gas-phase reaction AlH2(NEtMe) → AlH + HNEtMe
functional: CCSD(T)//PBE0-D3(BJ)
remark: not checked against measurements
ΔH^‡(298 K), single step: 272.7 kJ mol⁻¹

gas-phase reaction e + PtBr₃ → PtBr₂ + Br⁺ + 2e
functional: B2GP-PLYP-D3(BJ)//ωB97X-D3(BJ)
remark: not checked against measurements
0 K thermochemical limit for the reaction: 13.39 eV

cyclo[C(CH2CH3)CH2CH2CH2CH] adsorbed on Al-terminated RuAl(100)
functional: detailed balance with unit sticking on rev-vdW-DF2
remark: this method missed its lab check on binding energies
log10(kd/s⁻¹) for desorption at 200 °C: 7.6
log10(kd/s⁻¹) for desorption at 300 °C: 9.5
log10(kd/s⁻¹) for desorption at 400 °C: 10.7

gaseous ReO2Cl, name: chlorodioxorhenium
functional: r²SCAN-D4//ωB97X-D3(BJ)
electronic energy difference (triplet minus singlet): 0.31 eV

a single Ru adatom on Ta(110) with Ir in a quarter of its top layer
functional: r²SCAN+rVV10
remark: the added element's arrangement is assumed
nearest-neighbor Ta distance at the lowest-energy site: 2.38 Å
had at the global-minimum site (zero at the clean surface's outermost atom): 1.27 Å
Bader partial charge at the energetically preferred site: -0.83 e
absolute value of the Hirshfeld-projected spin moment on the adatom, most stable site: 0.17 Bohr magnetons

(0001) face of ruthenium with atomic oxygen adsorbed in one of every four hcp hollows (2×2 periodicity), reaction MoO2Cl2 → MoO2Cl* + Cl*, surface cell area 1.01 nm², p = 10 Pa
functional: transition-state theory on r²SCAN+rVV10
remark: this method missed its lab check on sticking probabilities; an upper limit; no saddle was found
log10 of the reactive sticking probability at 250 °C: 0.0

Pca2_1 ZrO₂:(Y,Ti) with 12.5% Y and 6.25% Ti on the cation sublattice and 3.12% charge-compensating V_O on the O sublattice, σ = 0, Zr₂₆Y₄Ti₂O₆₂ SQS (one configuration), monodomain, direction 1 = longest axis, direction 3 = +P defined from the fluorite structure
functional: LDA
remark: not checked against measurements; the polar phase is strongly distorted
stiffness coefficient C11: 351 GPa
stiffness coefficient C22: 393 GPa
stiffness coefficient C33: 382 GPa
stiffness coefficient C23: 136 GPa
stiffness coefficient C13: 116 GPa
stiffness coefficient C12: 148 GPa

Pt(CH₃)₂(CO)₂ on the silicon-terminated PtSi(011) surface, Miller index referred to axes b < a < c
functional: RPBE//rev-vdW-DF2
remark: the same calculation in rev-vdW-DF2 missed its lab check
binding energy to the surface (negative if bound): -0.20 eV
formation energy (reference phases: Pt(s), CH₄(g), H₂O(g), H₂(g)): 5.93 eV

CH₂F + H channel of gas-phase CH₃F dissociation
functional: r²SCAN-D4//ωB97X-D3(BJ)
remark: not checked against measurements
energy required to break the bond at T = 0 K: 4.06 eV

SiI₃OCH₃(a) → CH₃O(a) + SiI₃(a) at the Si-terminated TaSi₂(101̄2) surface
functional: r²SCAN+rVV10//rev-vdW-DF2
remark: the same calculation in rev-vdW-DF2 missed its lab check; the path may rise further; only an estimate, as no saddle converged; further bonds break past the saddle
activation barrier relative to the adsorbed reactant: 0.42 eV
apparent activation barrier, referenced to the gas-phase reactant: -0.29 eV

GaN(0001) (0.75 ML OH and 0.25 ML H₂O filling the Ga top sites) + 7.6 HCl adsorbed per nm², 1.05 nm² surface cell
functional: r²SCAN+rVV10
remark: a rebuilt layer, which a real surface needn't reach; the polar slab has an unscreened field; the starting surface has a lower form
vacuum-referenced VBM of the slab's upper half: -7.66 eV
LUMO level of the upper half of the slab relative to vacuum: -4.35 eV

unsupported (111) nanosheet comprising 2 cationic layers of orthorhombic Pca21-Hf₀.₅Zr₀.₅O₂, P along c, Hf and Zr ordered on alternate planes, 1×2 in-plane supercell, transfer of 1 O²⁻ per 91 Å² from the negative side to the positive side
functional: r²SCAN+rVV10
remark: not checked against measurements; it may have no barrier to the lower form; only metastable
mean nearest-neighbor cation–anion distance in cation layer 1 from the polarization's positive face: 2.123 Å
mean nearest-neighbor cation–anion distance in cation layer 2 from the polarization's positive face: 2.080 Å

amorphous In-Ga-Zn oxide (In:Ga:Zn = 1:1:4), Ga atom (neighbours O at 1.82, 1.83 and 1.85 Å; H at 1.68 Å; nearest metal Zn at 2.91 Å; 1.68 Å from the defect) at an O vacancy holding one H (charge +1; as H on metal; the missing O was bonded to 1 Ga and 2 Zn; nearest metals Ga at 1.7 Å, Zn at 1.9 Å, Zn at 2.9 Å, Ga at 3.4 Å and Zn at 3.4 Å)
functional: LAK on r²SCAN geometries
remark: such values missed their lab check; a learned potential made the glass; the sign means little, as η is near 1
⁷¹Ga quadrupole coupling C_Q (eQV_zz/h): 9.8 MHz
quadrupolar asymmetry: 0.93

Fe (single atom) / free-standing pristine 1L 1H-NbS₂
functional: r²SCAN+rVV10 on rev-vdW-DF2 geometries
remark: not checked against measurements; assumes that the spin changes freely; noisy, as this method makes the sheet falsely magnetic
through-sheet diffusion barrier from where the atom lands: 2.98 eV

gas-phase reaction MgCl → Mg + Cl
functional: PBE0-D3(BJ)
remark: not checked against measurements
bond dissociation enthalpy (BDE) at 298 K: 322.9 kJ mol⁻¹
reaction entropy change at 298 K, 1 bar: 80 J/(mol K)

Si, substitutional O, ground-state structure at each charge state q
functional: HSE06
minimum principal component of the elastic dipole tensor for q = 0 (positive = expansive): -16.9 eV
intermediate eigenvalue of the elastic dipole tensor in charge state 0 (positive for lattice expansion): -15.3 eV
largest principal value of the elastic dipole tensor in charge state 0 (positive for lattice expansion): 3.3 eV

gas-phase formation of the bare Mo⁺ ion via e⁻ + Mo(O₂CH) → Mo⁺ + O₂CH + 2e⁻
functional: PBE0-D3(BJ)//ωB97X-D3(BJ)
remark: not checked against measurements
0 K thermochemical limit for the reaction: 10.70 eV

the gas-phase dissociation GaCpMe2 → GaCpMe + CH3
functional: PBE0-D3(BJ)//ωB97X-D3(BJ)
remark: not checked against measurements
energy required to break the bond at T = 0 K: 3.04 eV

F⁻-induced rupture of the Si–Si bond in the model silicon cluster SiH(SiH₃)₂-SiH₃ in water with NH₄⁺ present, associative mechanism, 3 additional explicit waters, preformed etchant complex at 1 mol/L
functional: LC-ωPBE-D3(BJ)/SMD//B3LYP-D4
remark: this method missed its lab check; the change with temperature is unreliable
decadic logarithm of the Eyring–Polanyi rate per bond in s⁻¹ at 80 °C with the pre-formed etchant complex at 1 mol dm⁻³: -9.2

non-crystalline SiC hydrogenated to 42 at.% H (cell formula Si₄₀C₄₄H₆₀), reaction Si-CH3 + HF → Si-F + CH4 of one molecule with one Si-CH3 bond, at one 1.88 Å bond picked for a low transition state, with the attacked Si bonded to 2 C and 2 Si, and the leaving C to 3 H and 1 Si at angles of 108°, 109° and 114° to the bond, with the molecule beside it, before it reacts
functional: r²SCAN+rVV10
remark: the glass is a bond-switching model
partial charge of the attacked silicon from Bader analysis: 1.63 e
Bader charge on the leaving C atom: -0.65 e
QTAIM charge of the molecule's F atom: -0.78 e
net atomic charge of the transferred H from Bader analysis: 0.71 e

amorphous In-Ga-Zn oxide (In:Ga:Zn = 1:3:6), O atom (bonded to 1 In and 3 Zn; 3.81 Å from the defect) at an O vacancy holding two H (charge +2; as one H on metal and a hydroxyl; the missing O was bonded to 1 In, 1 Ga and 2 Zn; nearest metals Ga at 1.9 Å, Zn at 2.0 Å, Zn at 2.2 Å, In at 3.1 Å and Ga at 3.5 Å)
functional: HSE06 on r²SCAN geometries
remark: such values missed their lab check; a learned potential made the glass
¹⁷O quadrupole coupling constant (C_Q): -2.58 MHz

gaseous Li(thd), thd: 2,2,6,6-tetramethyl-3,5-heptanedionato
functional: PBE0-D3(BJ)
r(Li-O) between the central atom and the ligand: 1.765 Å
IAO partial charge of the central Li atom: 0.88 e
central-atom Li charge from Bader charge analysis: 0.91 e

splitting of chemisorbed CH₃CCH₂ into adsorbed CH₂CCH₂ and a hydrogen adatom on Si-terminated NiSi₂(111)
functional: harmonic transition-state theory on optB88-vdW//rev-vdW-DF2
remark: the same calculation in rev-vdW-DF2 missed its lab check on barriers
decadic logarithm of the forward rate coefficient in s⁻¹ at 200 °C: 2.4
decadic logarithm of the forward rate coefficient in s⁻¹ at 300 °C: 4.0
decadic logarithm of the forward rate coefficient in s⁻¹ at 400 °C: 5.1
300 °C reverse rate constant per site at unit coverages, log10(k/s⁻¹): 5.3

bare Ru(0001) vs. methylated a-SiO₂ as a SiOCH model (2.8 nm⁻² Si-CH₃, 1.4 nm⁻² OH), initial uptake of bis(ethylcyclopentadienyl)ruthenium after the inhibitor CF3COOH (100 Pa; a full layer wherever it stays), 10 Pa precursor partial pressure
functional: transition-state theory on rev-vdW-DF2//r²SCAN+rVV10 (no better than guessing on published processes)
remark: this method missed its lab check on sticking probabilities; first steps on ideal surfaces, not a film's selectivity; one patch of a glass that a learned potential made; the limits are for a further step that takes 1 s or no time; the slab may have a lower form; this approach missed its lab check on selectivity
lower bound on the base-10 logarithm of the uptake rate on Ru(0001) relative to SiOCH at 150 °C: -32.3
upper bound for the uptake rate on Ru(0001) relative to that on SiOCH, as log10, at 150 °C: -29.4